compound & case & theory & remark & NQCC C_Q for ¹⁷O [MHz] & η (EFG) \\
\hline
melt-quenched amorphous InGaZnO$_{4}$ (quench rate 3 K/ps) & O atom (neighbours In at 2.16 Å (which has 6 O), In at 2.18 Å (6 O), In at 2.19 Å (6 O); 3.76 Å from the defect) at an O vacancy (charge 0; the missing O was bonded to 2 Ga and 1 Zn; nearest metals Zn at 1.4 Å, Ga at 1.6 Å, Ga at 2.6 Å, Ga at 3.2 Å and Zn at 3.5 Å) & r²SCAN & such values missed their lab check; a learned potential made the glass; the sign means little, as η is near 1 & 3.50 & 0.92 \\